Computed values

Crystal, Symmetry, System, Functional, Remark, Substitution energy [eV]
Cd₃SnS₄, P4/mmm, "Sb(S) center (next to 5 Cd and 1 Sn), 1 in 16", PBEsol, -, 1.76
CaP2N4, Cc, "Mo substituting for P (site 2 of 2), 1 in 8", N12, doubtful: it includes the strain energy of another functional's geometry, 2.93
Cu₇Al₆, R3̄m, "Pd(Cu) center (12-fold site), 1 in 28", r²SCAN, doubtful, -0.93
Pd₃Au₄Bi, I4/mmm, "Ag(Pd) center (next to 8 Au and 4 Pd), 1 in 15", r2SCAN+SOC, doubtful: it includes the strain energy of another functional's geometry, 0.03
Tl₃TaS₄, I4̄3m, "Hg(Tl) center, 1 in 12", PBEsol, -, 1.42
Y₂Co₂Zn, P4/mbm, "Ga(Zn) center, 1 in 6", HSE06, doubtful: it relaxed to a cell whose proportions differ from the given one's by over 8%, -11.23
hexagonal perovskite Ba₅Ta₄O₁₅, -, "Ir(Ta) center (3-fold site), 1 in 4", HSE06, doubtful: it includes the strain energy of another functional's geometry, 9.12
Ca₃Al₂O₆, I4/mmm, "P(O) center (next to 1 Al), 1 in 30", SevenNet-l3i5 (machine-learned potential), -, 6.23
TiSn₃S₈, P3m1, "Sb(S) center (site 7 of 8), 1 in 24", r2SCAN+D3(BJ), -, 2.45
MoSi2-type Ti₂Pd, -, "In(Ti) center, 1 in 18", r2SCAN+D3(BJ)+SOC, doubtful: it includes the strain energy of another functional's geometry, 0.20
hexagonal Mg₃BN₃, -, "Ru(Mg) center (4-fold site), 1 in 18", vdW-DF2, doubtful: it includes the strain energy of another functional's geometry, 5.67
Zr₅Si₃N, P6₃/mcm, "Ge(Si) center, 1 in 12", r2SCAN+SOC, doubtful: it includes the strain energy of another functional's geometry, -0.03
Ga2Al2NP3, Pm, "Sn substituting for Al (site 1 of 4), 1 in 8", HSE06, -, 2.48
AuI, Fddd, "Br(I) center, 1 in 16", r2SCAN+rVV10, -, -0.09
reidite (ZrSiO₄), I4₁/a, "Ga(Si) center, 1 in 10", r2SCAN+D3(BJ), doubtful: it includes the strain energy of another functional's geometry, 5.13
Sc2In3Ga3N8, P3m1, "Si substituting for Ga (site 1 of 3), 1 in 12", optB88-vdW, doubtful: it includes the strain energy of another functional's geometry, -0.65